First-principles data

When a free-standing 2D crystal of GeSb2S4 (using the GeSb2Se4 cell parameters) is calculated with DFT-LDA (remark: doubtful), the electron work function is 6.4 eV.
We ran GGA-PBE on K2Se3 (Cmc2_1) ((010) biaxial strain, ε = -2%) and found that its directionally averaged hole effective mass (harmonic mean) is 1.474 m_e, its strain energy per atom is 3.027 meV per atom and its average in-plane stress (σ_xx + σ_yy)/2 (tensile > 0) is -0.648 GPa.
When AlB2-type YB2 (P6/mmm) is calculated with PET-OMat-S (machine-learned potential), the bulk modulus K is 150 GPa.
When a free-standing 2D crystal of MoReS4 (biaxial in-plane strain ε = +0.75%) is calculated with GGA-PBE, the average distance from each atom to its closest neighbor is 2.397 angstrom, the thickness between the outermost atoms is 3.228 angstrom, the minimum first-shell distance around Re is 2.383 angstrom and the maximum first-shell bond length around rhenium is 2.416 angstrom.
When Fe2Co2Pt3 (I4mm) is calculated with GGA-PBE, the electronic DOS in a window of about ±0.2 eV centered on the Fermi energy is 0.839 states/eV per atom, the spin polarization near the Fermi level is -53.90 % and the maximum spin magnetic moment on a single atom is 2.840 μ_B.
We ran r²SCAN on K2Te (Fm-3m) (at 4 GPa) and found that its calculated direct gap E_g,dir is 3.186 eV.
We ran GGA-PBE on ordered AlP0.5Sb0.5 (R3m) (-1% axial strain in the [0001] direction) and found that its length of lattice vector a is 4.149 angstrom, its lattice parameter c is 20.20 angstrom, its calculated density is 3.420 g/cm3, its average distance from each atom to its closest neighbor is 2.462 angstrom, its minimum first-shell distance around Sb is 2.605 angstrom and its maximum first-shell bond length around antimony is 2.664 angstrom.
When Cd2BeS2Se (P3m1) is calculated with PET-OMAD-S (machine-learned potential), the average volume per atom is 22 Å³/atom.